Formula	Symmetry	System	Method	Remark	Total magnetic moment per atom [Bohr magnetons per atom]
Ga2Ru4MnMg	P4/mmm	P4/mmm site ordering, fraction of unlike pairs = 100%	DFT (PBEsol)	-	0.25
MnLi2SiSe4	I-42m	ε_biax = +2.25% in the (001) plane, all other strains zero	AM05	-	0.62
FeCo3	Pm-3m	on the lattice of TiCo3	v2-sregTM	-	1.92
Cu2Co3	R-3m	-	DFT (r2SCAN)	-	1.08
FeTiSi2	Fm-3m	cell parameters taken from MnFeSi2	DFT (PBEsol)	-	0.49
Co4CuIn3	P3m1	-	DFT (PBEsol)	-	0.68
AlCrF6	P4/mmm	uud state	PBEsol+U	-	0.12
Pt2VS6	C2/m	-	hybrid DFT (HSE06)	-	0.11
CrLiCs2H6	P-3m1	ferromagnetic	vdW-DF2	-	0.30
Co3ZrHf2	P4/mmm	-	DFT (PBEsol)	doubtful	0.22
Hf2TiCrN4	Imma	-	hybrid DFT (HSE06)	-	0.23
GdYIn2Al4	P4/mmm	-	r2SCAN+SOC	-	0.88
PuIn	P4/mmm	-	PBEsol+D3(BJ)-ATM	-	2.79
GaMnInCl6	P312	magnetic moments reversed on every other (10-10) plane	DFT (r2SCAN)	-	0.00
Cu3Co	P4/nmm	-	DFT-LDA	-	0.35
Al6MnLa	P4/mmm	magnetic moments reversed on every other (110) plane	hybrid DFT (HSE06)	-	0.00
Cu5NiPt4	P4/mmm	+2% biaxial strain parallel to (001)	TM	-	0.05
Pt5Cr3	P4/mmm	-	hybrid DFT (HSE06)	-	1.34
CoIrScGe	F-43m	cell parameters taken from ScIrCoSn	r2SCAN+rVV10	-	0.27
Cd2WVN4	P-6m2	on the lattice of Cd2WMoN4	revTPSS	-	0.09
IrCs2Cl2Br4	I4/mmm	-	r2SCAN+SOC	doubtful	0.00
SnMn3	P6_3/mmc	sheared by +2.4% between the [0001] and [1-100] axes	DFT (r2SCAN)	-	2.80
Mn2Au5Si	Pbam	-	optB86b-vdW	-	1.05
CrHfCa3O7	I4mm	-	DFT (PBEsol)	-	0.17
CuCoY2	P4/mmm	-	DFT (r2SCAN)	not the ground state	0.18
PtTbC2	Amm2	under uniaxial strain of +2% in the [100] direction, other dimensions fixed	DFT (r2SCAN)	doubtful: the cells may be in different spin or electronic states, so their differences needn't come from the stated change	1.46
RhNi7	Fm-3m	-0.8% biaxial strain in the (001) plane	v2-sregTM	-	0.70
CrCu2SiSe4	Pmn2_1	+3.6% biaxial strain parallel to (100)	vdW-DF2	-	0.50
Ni3Pt4	R3	magnetic moments reversed on every other (0001) plane	DFT (PBEsol)	-	0.00
FeScC2	Amm2	+1.6% biaxial strain parallel to (001)	DFT-LDA	-	0.17
YFeSn	P4/nmm	on the lattice of YFeGe	MS0	doubtful: the cells may be in different spin or electronic states, so their differences needn't come from the stated change	0.84
VTi2Se6	C2/m	-	rev-vdW-DF2	-	0.07